Calculated properties

Within GGA-PBE, Ga2Sc2PN3 [I4/mmm] (remark: doubtful: the cell and its end members may not have kept one structure) is found to have a ΔE_mix vs. P4/mmm GaScN2 and P4/mmm GaScP2 of 158.4 meV/atom.